Simulation summary

- reduced-density amorphous InGaZnO₄ (ρ = 5.24 g cm⁻³), O atom (neighbours Zn at 1.85 Å (which has 3 O), Ga at 1.90 Å (5 O), Ga at 1.95 Å (4 O); 3.53 Å from the defect) at an O vacancy (charge 0; the missing O was bonded to 1 In, 1 Ga and 1 Zn; nearest metals Ga at 1.5 Å, In at 1.9 Å, Zn at 3.0 Å, Zn at 3.4 Å and Zn at 3.7 Å): LAK on r2SCAN geometries (remark: such values missed their lab check; a learned potential made the glass) C_Q (e²qQ/h) of ¹⁷O 5.47 MHz, electric field gradient asymmetry parameter 0.12